DFT (r2SCAN) run on orthorhombic GaLa2Si2 [Immm, #71] finished: states at the Fermi level = 0.62 per eV per atom